When the loss of one I atom from adsorbed MoO₂I₂ to the Mo(111) surface, leaving MoO₂I* and I* is calculated with harmonic transition-state theory on rev-vdW-DF2 (remark: this method missed its lab check on barriers; a pose with a barely broken bond is lower; it probably has a faster way to split), the log10 of the backward rate constant in s⁻¹ (300 °C, per site at unit coverages) is 6.6.
When the step Mo(PF₃)₆* → Mo(PF₃)₅* + PF₃* on the tetragonal polymorph of MoSi₂, (110) facet, Mo/Si-terminated is calculated with harmonic transition-state theory on RPBE//rev-vdW-DF2 (remark: only an estimate, as no saddle converged), the log10 of the backward rate constant in s⁻¹ (300 °C, per site at unit coverages) is -0.7 and the log10 of the reaction probability per collision from the gas (300 °C) is -22.4.
We ran harmonic transition-state theory on r2SCAN+rVV10//rev-vdW-DF2 on the reaction Al(Me-amd)I2* → Al(Me-amd)I* + I* on Al/Ir-terminated IrAl(110) (Me-amd: N,N'-dimethylacetamidinate) (remark: the same calculation in rev-vdW-DF2 missed its lab check on barriers; the barrier may be too low, as DFT didn't follow the whole path) and found that its log10 of the backward rate constant in s⁻¹ (300 °C, per site at unit coverages) is 2.9 and its log10 of the reaction probability per collision from the gas (300 °C) is 0.0.
We ran harmonic transition-state theory on RPBE//rev-vdW-DF2 on the NiSi(010) surface step SiClI₃(ad) → SiClI₂(ad) + I(ad) (Ni/Si-terminated, cell edges b < a < c) (remark: it probably has a faster way to split; no saddle, as the path falls straight to the products; a reactant or product has no intact minimum) and found that its log10 of the backward rate constant in s⁻¹ (300 °C, per site at unit coverages) is 2.9.
We ran harmonic transition-state theory on rev-vdW-DF2 on ZnI* dissociation to Zn* and I* on the Cu(111) surface (remark: this method missed its lab check on barriers; no saddle was found on the path) and found that its log10 of the backward rate constant in s⁻¹ (300 °C, per site at unit coverages) is 12.4.
We ran harmonic transition-state theory on RPBE//rev-vdW-DF2 on the reaction SiH2I2* → SiHI2* + H* on Si-terminated MnP-type RhSi(011) (axes b < a < c) precovered with 4.4 PF3 per nm² (surface cell area 1.58 nm²) and found that its log10 of the backward rate constant in s⁻¹ (300 °C, per site at unit coverages) is 4.9 and its log10 of the reaction probability per collision from the gas (300 °C, if the layer doesn't block it) is -26.1.
When the reaction Rh(acac)3* → Rh(CH3C(O)CC(CH3)O)(acac)2* + H* on Al/Rh-terminated RhAl(110) (acac: acetylacetonate) is calculated with harmonic transition-state theory on RPBE//rev-vdW-DF2 (remark: the surface itself rearranges; close to its periodic image, so may depend on the cell's size; the barrier may be far too high, as the path may not begin at the reactant's lowest pose), the log10 of the backward rate constant in s⁻¹ (300 °C, per site at unit coverages) is -8.6.
We ran harmonic transition-state theory on RPBE//rev-vdW-DF2 on the dissociation of adsorbed SiH₂Cl₂ into adsorbed SiHCl₂ and H on the Cl-covered, Si-terminated CoSi₂(111) surface (9.0 Cl nm⁻²) (surface cell area 1.12 nm²) (remark: the surface itself rearranges; the layer rearranges into a higher form than its reference, and a lower one may exist; may include a further rebuilding of the surface; a lower path may have been missed) and found that its log10 of the backward rate constant in s⁻¹ (300 °C, per site at unit coverages) is 7.2 and its log10 of the reaction probability per collision from the gas (300 °C, if the layer doesn't block it) is -34.4.